Calculated properties

crystal & symmetry & system & method & remark & result \\
\hline
LaPdBi & F$\bar{4}$3m & - & hybrid DFT (HSE06) & - & theoretical E$_{g}$^dir 0.873 eV \\
Cr$_{2}$WNi$_{9}$ & P$\bar{3}$m1 & - & MACE-MPA-0 (machine-learned potential) & - & polycrystalline shear wave velocity 3.132 km/s; Debye characteristic temperature from elastic data 459.6 K \\
Be$_{4}$Se$_{3}$O & P$\bar{4}$3m & - & DFT-PBEsol & - & elastic stiffness constant C$_{44}$ 82.46 GPa; Poisson's ratio (Hill) 0.224; isotropic aggregate V$_{P}$ 6.560 km/s; polycrystalline shear wave velocity 3.912 km/s; Debye characteristic temperature from elastic data 536.4 K \\
Cu2CdZnO4 & I-42m & - & PET-OMat-S (machine-learned potential) & - & volume per atom 11.5 Å3/atom \\
SrIr3Ga2 & P6/mmm & - & PET-OMat-S (machine-learned potential) & - & volume per atom 18.1 Å3/atom \\
RbNaLiSb & R3m & - & PET-OMat-S (machine-learned potential) & - & lowest optical phonon frequency at Γ (imaginary shown as negative) 50.62 cm^-1 \\
Sr3Al2As3P & C2 & +2.4% uniaxial strain along [100] & DFT (r2SCAN) & without LO-TO splitting & highest-frequency Γ mode without LO–TO splitting 389 cm^-1 \\
IrPTe & P213 & - & DFT-PBEsol & - & directional harmonic mean hole mass ⟨1/m$_{h}$*⟩⁻¹ 0.343 mₑ; VRH shear modulus G 107.2 GPa; isotropic Young's modulus in the Voigt–Reuss–Hill (VRH) scheme 267.0 GPa; elastic stiffness constant C$_{11}$ 363.2 GPa; elastic stiffness constant C$_{12}$ 80.36 GPa; elastic stiffness constant C$_{44}$ 88.97 GPa \\
Rb$_{2}$MgCdF$_{6}$ & Fm$\bar{3}$m & +2.25% biaxial strain in the (001) plane, other dimensions held & DFT-PBEsol & - & lowest optical phonon frequency at Γ (imaginary shown as negative) 67.42 cm^-1; ε$_{∞}$ (isotropic average) 2.324; orientationally averaged refractive index in the long-wavelength limit 1.524; signed birefringence (n$_{ε}$ − n$_{ω}$) -0.001 \\
BaCu$_{2}$ & P6/mmm & - & HSEsol & - & volume per atom 24.4 Å3/atom \\
MgCdS$_{2}$ & Pmmn & - & DFT (r2SCAN) & - & ε$_{∞}$ (isotropic average) 6.162; orientationally averaged refractive index in the long-wavelength limit 2.482 \\
HfZrVN$_{3}$ & P$\bar{6}$m2 & - & DFT (r2SCAN) & - & E$_{form}$ -1.50 eV atom⁻¹ \\
TaOsP & P$\bar{6}$2m & - & PET-MAD-S 1.6 (machine-learned potential) & - & bulk modulus B$_{0}$ 256 GPa \\
K$_{2}$YScTe$_{4}$ & P2/m & - & hybrid DFT (HSE06) & - & a 7.606 Å; unit-cell parameter b 4.390 Å; lattice constant c 8.565 Å; volumetric mass density 4.391 g/cm^3; average distance from each atom to its closest neighbor 3.125 Å; interaxial angle β in the conventional cell 107.2 deg \\
V$_{2}$Pt$_{3}$Zn & P4/mmm & +1.5% uniaxial strain along [001] & SevenNet-l3i5 (machine-learned potential) & - & lowest optical phonon frequency at Γ (imaginary shown as negative) 58.57 cm^-1 \\
ZrHfSn & P4/nmm & - & DFT-PBEsol & - & electronic density of states near the Fermi level (within about 0.2 eV) 0.705 states/eV per atom; isotropically averaged Drude plasma energy 3.693 eV; intraband plasma frequency ω$_{p}$ (E ∥ ab) 4.259 eV; intraband plasma energy for polarisation parallel to the c axis 2.153 eV; directionally averaged resistivity–mean free path product 15.84 10⁻¹⁶ Ω m²; ab-plane ρ × λ 12.23 10⁻¹⁶ Ω m² \\
K2MgZnF6 & Fm-3m & - & PET-OMAD-S (machine-learned potential) & - & bulk modulus B$_{0}$ 74 GPa \\
AlBAs$_{2}$ & R3m & -2% uniaxial strain along [1-100] & DFT (r2SCAN) & - & strain-induced change in total energy 3.703 meV per atom; uniaxial tensile stress (negative in compression) -3.243 GPa \\
TiAg$_{3}$ & P6$_{3}$/mmc & - & SCAN+rVV10 & - & electronic density of states near the Fermi level (within about 0.4 eV) 0.758 states/eV per atom; DOS spin polarization near E$_{F}$ 34.83 %; maximum local spin moment 1.096 μB; mixing energy relative to Ti and Ag in the P63/mmc structure 99.80 meV per atom \\
BaPtSO6 & P312 & - & DFT-PBEsol & - & Debye characteristic temperature from elastic data 380.4 K \\
SrCuO$_{2}$ & Cmcm & -3% biaxial strain in the (010) plane & DFT-PBEsol & - & lowest optical phonon frequency at Γ (imaginary shown as negative) 79.11 cm^-1 \\
Hf$_{3}$Pt$_{2}$SSe$_{9}$ & P3m1 & -0.5% uniaxial strain along [1-100] & hybrid DFT (HSE06) & - & theoretical E$_{g}$ 0.74 eV \\
CsSnF$_{3}$ & R3c & - & DD-r2SCANH+SOC & - & theoretical E$_{g}$^dir 6.786 eV \\
Pd2PtAl & P4/mmm & - & PBEsol+DMFT & - & largest paramagnetic-state d-shell local moment at long times 0.000 μB; instantaneous d-shell moment (maximum over sites) 0.692 μB; quasi-particle mass in units of the bare band mass 1.012 \\